DFT results

1. MgHf2Ni2 in P4/mbm, (100) surface, 7.2 Å film: rMS-RPBEl density of states within about 0.2 eV of the Fermi level 0.784 states/eV per atom
2. ScPdNiGa(110) in F-43m, cubic, 4.3-Å-thick slab: PBEsol density of states within about 0.2 eV of the Fermi level 0.620 states/eV per atom